| crystal | system | method | largest H-C-H angle [degrees] |
|---|---|---|---|
| gaseous CH3F⁺ | doublet, cation of: fluoromethane | ωB97X-D3(BJ) | 118 |